First-principles data

At the HSE06 hybrid DFT level, OsAsSe [P2_1/c] shows an avg. NN distance at the Os site (6 neighbors) of 2.463 Å.